DFT results

At the HISS level, O-site C with added H close to the a-Al2O3/a-InGa3Zn2O8 interface (1.0 Å into the amorphous InGa3Zn2O8 from interface 1) (remark: one site in one model; a metastable level in HSE06; the passivant doesn't stay bonded at the defect; includes a wider rearrangement of the stack; an unsure charge correction; its depth differs with its charge; the same calculation in HSE06 missed its lab check) shows a defect level (+6/+5) above EV of a-InGa3Zn2O8 of 2.06 eV. At the HISS level, O vacancy with 2 added H atoms near the amorphous HfO2/amorphous InGa3Zn2O8 interface (0.7 Å into the amorphous InGa3Zn2O8 from interface 1) (remark: one site in one model; a metastable level in HSE06; the passivant doesn't stay bonded at the defect; the same calculation in HSE06 missed its lab check) shows a defect level (+3/+2) above EV of a-InGa3Zn2O8 of 1.93 eV.